formula; space group; theory; mean distance from the V site to its 7 nearest neighbours [Å]
MoSi₄TiV₂; Pm; DFT (r2SCAN); 2.540